DFT results

Calculations on Rh4Zn3Sn in P4/mmm, no. 123 with r²SCAN yield an ε_2^inter(0.5 eV) of 16, an ε_2^inter(0.75 eV) of 16, an ε_2^inter(1 eV) of 17, an ε_2^inter(1.25 eV) of 17, an ε_2^inter(1.5 eV) of 18 and an ε_2^inter(2 eV) of 18.
Calculations on Hf4C2BiS in P-6m2 with r²SCAN yield an ε_2^inter(0.5 eV) of 36, an ε_2^inter(0.75 eV) of 36, an ε_2^inter(1 eV) of 32, an ε_2^inter(1.25 eV) of 29, an ε_2^inter(1.5 eV) of 26 and an ε_2^inter(2 eV) of 16.
With r²SCAN, we obtain for Hf4Rh7Si6 in Im-3m an ε_2^inter(0.5 eV) of 0.61, an ε_2^inter(0.75 eV) of 2.7, an ε_2^inter(1 eV) of 19, an ε_2^inter(1.25 eV) of 20, an ε_2^inter(1.5 eV) of 19 and an ε_2^inter(2 eV) of 32.
With r2SCAN+rVV10, we obtain for Y4RuSe2 in Cmcm, no. 63 an ε_2^inter(3 eV) of 8.2 and an ε_2^inter(5 eV) of 7.6.
With r²SCAN, we obtain for Mg6NiCu in Amm2 an ε_2^inter(0.5 eV) of 66, an ε_2^inter(0.75 eV) of 36, an ε_2^inter(1 eV) of 40, an ε_2^inter(1.25 eV) of 49, an ε_2^inter(1.5 eV) of 35 and an ε_2^inter(2 eV) of 19.
Calculations on La2AuAl3 in Fmmm, no. 69 with r²SCAN yield an ε_2^inter(0.5 eV) of 54, an ε_2^inter(0.75 eV) of 32, an ε_2^inter(1 eV) of 24, an ε_2^inter(1.25 eV) of 26, an ε_2^inter(1.5 eV) of 18 and an ε_2^inter(2 eV) of 16.
Calculations on In2Ga7Sn in Cmmm, no. 65 with r²SCAN yield an ε_2^inter(3 eV) of 9.0 and an ε_2^inter(5 eV) of 1.8.
With r²SCAN, we obtain for YPd3Ga4 in P4/mmm, no. 123 an ε_2^inter(3 eV) of 8.6 and an ε_2^inter(5 eV) of 4.8.
Calculations on MgTiIrIn in P4mm, no. 99 with r²SCAN yield an ε_2^inter(3 eV) of 25 and an ε_2^inter(5 eV) of 9.1.
Calculations on LaPd6Zn in P4/mmm, no. 123 with r²SCAN yield an ε_2^inter(0.5 eV) of 39, an ε_2^inter(0.75 eV) of 37, an ε_2^inter(1 eV) of 33, an ε_2^inter(1.25 eV) of 29, an ε_2^inter(1.5 eV) of 25 and an ε_2^inter(2 eV) of 18.
With r2SCAN+rVV10, we obtain for BaAuBi2 in Cmcm, no. 63 an ε_2^inter(0.5 eV) of 33, an ε_2^inter(0.75 eV) of 19, an ε_2^inter(1 eV) of 15, an ε_2^inter(1.25 eV) of 10, an ε_2^inter(1.5 eV) of 11 and an ε_2^inter(2 eV) of 13.
Calculations on AgNiS4 in P2/c with r²SCAN yield an ε_2^inter(3 eV) of 8.7 and an ε_2^inter(5 eV) of 5.2.
Calculations on BaRhAl6 in P4/mmm, no. 123 with r²SCAN yield an ε_2^inter(3 eV) of 14 and an ε_2^inter(5 eV) of 6.4.
With r²SCAN, we obtain for Y5NbRu6 in Immm, no. 71 an ε_2^inter(3 eV) of 16 and an ε_2^inter(5 eV) of 10.
With r²SCAN, we obtain for Y4HfPd15 in P4/mmm an ε_2^inter(3 eV) of 22 and an ε_2^inter(5 eV) of 10.
With r²SCAN, we obtain for Nb5Mn3 in P4/mmm an ε_2^inter(0.5 eV) of 62, an ε_2^inter(0.75 eV) of 32, an ε_2^inter(1 eV) of 29, an ε_2^inter(1.25 eV) of 37, an ε_2^inter(1.5 eV) of 43 and an ε_2^inter(2 eV) of 42.
With r2SCAN+rVV10, we obtain for Y4ZrSb5 in I4/m an ε_2^inter(0.5 eV) of 12, an ε_2^inter(0.75 eV) of 8.8, an ε_2^inter(1 eV) of 9.1, an ε_2^inter(1.25 eV) of 9.2, an ε_2^inter(1.5 eV) of 10 and an ε_2^inter(2 eV) of 13.
Calculations on Ir2PtZn6 in P6/mmm with r²SCAN yield an ε_2^inter(0.5 eV) of 58, an ε_2^inter(0.75 eV) of 33, an ε_2^inter(1 eV) of 27, an ε_2^inter(1.25 eV) of 25, an ε_2^inter(1.5 eV) of 18 and an ε_2^inter(2 eV) of 12.
With r²SCAN, we obtain for YAg2Al2 in I4/mmm an ε_2^inter(3 eV) of 14 and an ε_2^inter(5 eV) of 5.5.
With r²SCAN, we obtain for Zr2InSb2 in P4/mbm, no. 127 an ε_2^inter(0.5 eV) of 39, an ε_2^inter(0.75 eV) of 27, an ε_2^inter(1 eV) of 17, an ε_2^inter(1.25 eV) of 21, an ε_2^inter(1.5 eV) of 23 and an ε_2^inter(2 eV) of 21.
Calculations on La8AgIn2 in Immm, no. 71 with r²SCAN yield an ε_2^inter(3 eV) of 10 and an ε_2^inter(5 eV) of 4.6.
With r²SCAN, we obtain for Sr2Ir3InSn4 in P-4m2, no. 115 an ε_2^inter(3 eV) of 7.8 and an ε_2^inter(5 eV) of 7.0.
With r²SCAN, we obtain for BaScMgSn2 in I-4m2 an ε_2^inter(3 eV) of 13 and an ε_2^inter(5 eV) of 6.7.
With r2SCAN+rVV10, we obtain for TlAuSnTe2 in P2/c an ε_2^inter(0.5 eV) of 20, an ε_2^inter(0.75 eV) of 16, an ε_2^inter(1 eV) of 13, an ε_2^inter(1.25 eV) of 12, an ε_2^inter(1.5 eV) of 15 and an ε_2^inter(2 eV) of 18.
Calculations on TiPt6Cu5 in Cmmm with r²SCAN yield an ε_2^inter(3 eV) of 17 and an ε_2^inter(5 eV) of 6.1.
With r²SCAN, we obtain for PdAg8Au3 in P2/m an ε_2^inter(3 eV) of 5.0 and an ε_2^inter(5 eV) of 4.4.
Calculations on Pd8As2P in C2/m with r²SCAN yield an ε_2^inter(0.5 eV) of 54, an ε_2^inter(0.75 eV) of 39, an ε_2^inter(1 eV) of 34, an ε_2^inter(1.25 eV) of 28, an ε_2^inter(1.5 eV) of 25 and an ε_2^inter(2 eV) of 19.
With r²SCAN, we obtain for Fe4CoGa in P4/mmm, no. 123 an ε_2^inter(0.5 eV) of 51, an ε_2^inter(0.75 eV) of 46, an ε_2^inter(1 eV) of 28, an ε_2^inter(1.25 eV) of 23, an ε_2^inter(1.5 eV) of 23 and an ε_2^inter(2 eV) of 18.
With r²SCAN, we obtain for Mg3Ni2In4 in C2/m, no. 12 an ε_2^inter(0.5 eV) of 94, an ε_2^inter(0.75 eV) of 55, an ε_2^inter(1 eV) of 42, an ε_2^inter(1.25 eV) of 34, an ε_2^inter(1.5 eV) of 32 and an ε_2^inter(2 eV) of 23.
Calculations on Hf3Mn3Ge2Si in P-62m, no. 189 with r²SCAN yield an ε_2^inter(3 eV) of 13 and an ε_2^inter(5 eV) of 9.6.
Calculations on Ba4Au3 in R-3m with r²SCAN yield an ε_2^inter(0.5 eV) of 67, an ε_2^inter(0.75 eV) of 39, an ε_2^inter(1 eV) of 24, an ε_2^inter(1.25 eV) of 15, an ε_2^inter(1.5 eV) of 9.9 and an ε_2^inter(2 eV) of 4.6.
With r²SCAN, we obtain for Hf3Cu4Ga2 in C2/m, no. 12 an ε_2^inter(3 eV) of 11 and an ε_2^inter(5 eV) of 11.